Simulation summary

compound	symmetry	system	method	remark	result
SrAuAl4Ge2	R-3m	neutral Au-on-Ge antisite, 32-atom cell	vdW-DF3-opt2	-	density of states within about 0.4 eV of the Fermi level 0.249 states/eV per atom
ZrPt$_6$Cu	P4/mmm	neutral Cu-on-Pt antisite defect (CuPt) (next to 4 Cu and 8 Pt), 32-atom simulation cell	DFT-PBEsol	-	density of states within about 0.4 eV of the Fermi level 0.758 states/eV per atom
Ta$_2$AlC MAX phase	P6$_3$/mmc	-	DFT-HSE06	-	density of states within about 0.4 eV of the Fermi level 0.250 states/eV per atom
MnTi$_3$C$_2$As$_2$	P3m1	neutral As self-interstitial (As$_{i}$), 32-atom simulation cell	DFT-HSE06	-	density of states within about 0.4 eV of the Fermi level 0.355 states/eV per atom; spin polarisation near the Fermi level 12.82 %; net spin moment of the cell 10.51 μB; largest spin moment on one atom 3.348 μB
La$_2$PdNi$_3$As$_4$	P$\bar{4}$m2	neutral Pd-on-Ni antisite defect (PdNi) (4-fold site), 30-atom simulation cell	DFT-r2SCAN	-	density of states within about 0.4 eV of the Fermi level 0.443 states/eV per atom
TaMn$_2$Si	Fm$\bar{3}$m	Ga incorporated on the Si sublattice (GaSi), 1 out of 8	HSE12	doubtful: the cells may be in different spin or electronic states, so their differences needn't come from the stated change	density of states within about 0.4 eV of the Fermi level 0.161 states/eV per atom; largest spin moment on one atom 0.840 μB
SrCuPtGe2	I-4m2	Si substituting for Ge, 1 in 10	r2SCAN+SOC	-	density of states within about 0.4 eV of the Fermi level 0.436 states/eV per atom
TiTaCo4Pt2	Pmm2	neutral Co-on-Pt antisite (next to 6 Co, 2 Pt and 4 Ta), 32-atom cell	r2SCAN+rVV10	doubtful	density of states within about 0.4 eV of the Fermi level 0.473 states/eV per atom; spin polarisation near the Fermi level -73.19 %; net spin moment of the cell 12.04 μB; largest spin moment on one atom 1.642 μB
Zr4RuN2	Cmcm	Hf substituting for Zr (next to 2 N and 2 Ru), 1 in 16	BEEF-vdW	-	density of states within about 0.4 eV of the Fermi level 0.509 states/eV per atom
ZrNiZn3	P-1	-	BEEF-vdW	-	density of states within about 0.4 eV of the Fermi level 0.571 states/eV per atom
rocksalt InSe	Fm$\bar{3}$m	Nb incorporated on the In sublattice (NbIn), 1 out of 16	DFT-HSE06	-	density of states within about 0.4 eV of the Fermi level 0.356 states/eV per atom
Ge$_9$C	R3m	-	DFT-PBEsol	-	density of states within about 0.4 eV of the Fermi level 0.098 states/eV per atom
L12 TaRh3	Pm-3m	Mo substituting for Rh, 1 in 24	vdW-DF3-opt2	-	density of states within about 0.4 eV of the Fermi level 0.644 states/eV per atom
ZrSnS3Te	P3m1	neutral Li interstitial, 24-atom cell	HSE06+D3(BJ)	-	density of states within about 0.4 eV of the Fermi level 0.190 states/eV per atom
Ba2FeTaO6	P4/mmm	-	DFT-PBEsol	not the ground state	density of states within about 0.4 eV of the Fermi level 0.214 states/eV per atom; spin polarisation near the Fermi level -43.20 %; largest spin moment on one atom 3.251 μB
NbWMo$_2$Te$_8$	P$\bar{6}$m2	S incorporated on the Te sublattice (STe) (site 1 of 4), 1 out of 32	DFT-r2SCAN	doubtful: the cells may differ in a second way, such as a distortion that only some of them made, so their differences needn't come from the stated change	density of states within about 0.4 eV of the Fermi level 0.301 states/eV per atom
Sc$_7$Si$_2$Te$_2$	Imm2	P incorporated on the Te sublattice (PTe) (7-fold site), 1 out of 6	DFT-PBEsol	-	density of states within about 0.4 eV of the Fermi level 1.011 states/eV per atom
CaAg$_2$Ge$_2$	I4/mmm	neutral Ge-on-Ag antisite defect (GeAg), 25-atom simulation cell	mBEEF	-	density of states within about 0.4 eV of the Fermi level 0.263 states/eV per atom
Hf$_4$FeSi	P4/mcc	-	HSE12s	-	density of states within about 0.4 eV of the Fermi level 0.746 states/eV per atom
TiCoGe	Pnma	-	DFT-HSE06	-	density of states within about 0.4 eV of the Fermi level 0.458 states/eV per atom
infinite-layer BaCuO$_2$	-	N incorporated on the O sublattice (NO), 1 out of 16	optB88-vdW	doubtful	density of states within about 0.4 eV of the Fermi level 0.419 states/eV per atom
Mo5Ru8Co	Cm	W substituting for Mo (next to 8 Mo and 4 Ru), 1 in 15	r2SCAN+rVV10	-	density of states within about 0.4 eV of the Fermi level 0.948 states/eV per atom
Zr$_5$Sn$_4$	P6$_3$/mcm	Pb incorporated on the Sn sublattice (PbSn) (8-fold site), 6.25% Pb doping	DFT (LDA)	-	density of states within about 0.4 eV of the Fermi level 0.573 states/eV per atom
W$_2$TiMoTe$_8$	P3m1	Cr incorporated on the W sublattice (CrW) (site 1 of 2), 1 out of 6	r2SCAN+rVV10	-	density of states within about 0.4 eV of the Fermi level 0.221 states/eV per atom; spin polarisation near the Fermi level -4.67 %; net spin moment of the cell 0.111 μB; largest spin moment on one atom 2.526 μB